DFT results

When La2Al3Ge [#25] is calculated with r2SCAN, the elastic constant (C44) is 58.4 GPa, the elastic constant (C55) is 60.9 GPa and the elastic constant (C66) is 58.6 GPa.
We ran r2SCAN on Pd6Al5 [#71] and found that its elastic constant (C11) is 251 GPa, its elastic constant (C12) is 127 GPa, its elastic constant (C13) is 83.5 GPa, its elastic constant (C22) is 193 GPa, its elastic constant (C23) is 130 GPa and its elastic constant (C33) is 244 GPa.
We ran r²SCAN+U on PbCo2(HPO3)3 [Cm] and found that its elastic constant (C11) is 195 GPa, its elastic constant (C12) is 80.0 GPa, its elastic constant (C13) is 43.2 GPa, its elastic constant (C22) is 196 GPa, its elastic constant (C23) is 41.6 GPa and its elastic constant (C33) is 79.4 GPa.
We ran r2SCAN on Rh3Ga [#139] and found that its elastic constant (C11) is 320 GPa, its elastic constant (C12) is 207 GPa, its elastic constant (C13) is 192 GPa, its elastic constant (C33) is 349 GPa, its elastic constant (C44) is 137 GPa and its elastic constant (C66) is 115 GPa.
When Sr3Al2TiO9 [#164] is calculated with r2SCAN, the elastic constant (C11) is 299 GPa, the elastic constant (C12) is 109 GPa, the elastic constant (C13) is 110 GPa, the elastic constant (C33) is 299 GPa, the elastic constant (C44) is 89.9 GPa and the elastic constant (C14) is -2.7 GPa.
We ran r2SCAN on Ca2TeO5 [#15] and found that its elastic constant (C44) is 71.2 GPa, its elastic constant (C55) is 64.3 GPa, its elastic constant (C66) is 42.9 GPa, its elastic constant (C15) is 16.1 GPa, its elastic constant (C25) is -3.1 GPa and its elastic constant (C35) is -24.4 GPa.
We ran r2SCAN on MgFeIr4Ga2 [#123] and found that its elastic constant (C11) is 395 GPa, its elastic constant (C12) is 135 GPa, its elastic constant (C13) is 168 GPa, its elastic constant (C33) is 349 GPa, its elastic constant (C44) is 131 GPa and its elastic constant (C66) is 89.3 GPa.
We ran r2SCAN on Ca2IrZnC [#123] and found that its elastic constant (C11) is 142 GPa, its elastic constant (C12) is 10.6 GPa, its elastic constant (C13) is 26.4 GPa, its elastic constant (C33) is 413 GPa, its elastic constant (C44) is 28.9 GPa and its elastic constant (C66) is 19.7 GPa.
When Sc2MnGeSi [#12] is calculated with r2SCAN, the elastic constant (C46) is 0.9 GPa.
When CsPrZnTe3 [#63] is calculated with r²SCAN+rVV10, the elastic constant (C11) is 49.5 GPa, the elastic constant (C12) is 13.3 GPa, the elastic constant (C13) is 8.3 GPa, the elastic constant (C22) is 24.7 GPa, the elastic constant (C23) is 10.0 GPa and the elastic constant (C33) is 62.9 GPa.
When La6RhGe2S14 [#1] is calculated with r2SCAN, the elastic constant (C44) is 34.5 GPa, the elastic constant (C55) is 36.3 GPa, the elastic constant (C66) is 35.5 GPa, the elastic constant (C14) is -0.2 GPa, the elastic constant (C15) is -0.9 GPa and the elastic constant (C16) is -0.9 GPa.
When Ca2AlO4 [#139] is calculated with r2SCAN, the elastic constant (C11) is 234 GPa, the elastic constant (C12) is 79.6 GPa, the elastic constant (C13) is 98.7 GPa, the elastic constant (C33) is 279 GPa, the elastic constant (C44) is 51.8 GPa and the elastic constant (C66) is 84.9 GPa.
We ran r2SCAN on Sc3Ir7P4 [#12] and found that its elastic constant (C44) is 77.1 GPa, its elastic constant (C55) is 105 GPa, its elastic constant (C66) is 124 GPa, its elastic constant (C15) is -7.2 GPa, its elastic constant (C25) is 7.7 GPa and its elastic constant (C35) is 30.2 GPa.
When C14H14N2NiO5S2 [#2] is calculated with r²SCAN+rVV10, the elastic constant (C45) is -2.7 GPa, the elastic constant (C46) is 0.1 GPa and the elastic constant (C56) is 0.9 GPa.
We ran r2SCAN on Hf2FeCo2IrAl2 [#115] and found that its elastic constant (C11) is 302 GPa, its elastic constant (C12) is 85.2 GPa, its elastic constant (C13) is 125 GPa, its elastic constant (C33) is 274 GPa, its elastic constant (C44) is 113 GPa and its elastic constant (C66) is 82.4 GPa.
When Ba3CaTe4 [#65] is calculated with r²SCAN+rVV10, the elastic constant (C11) is 59.7 GPa, the elastic constant (C12) is 10.2 GPa, the elastic constant (C13) is 33.0 GPa, the elastic constant (C22) is 82.0 GPa, the elastic constant (C23) is 10.6 GPa and the elastic constant (C33) is 58.7 GPa.